[ωB97X-D3(BJ)] gas-phase reaction Hf(N(CH3)2)3Cp + HOSiH2OSiH2OH → Hf(OSiH2OSiH2OH)(N(CH3)2)2Cp + HN(CH3)2, second reactant: a molecular model of a pair of neighbouring silanols; surface modeled: silica: H-O Mayer bond order (longer reacting bond in the second reactant) = 0.93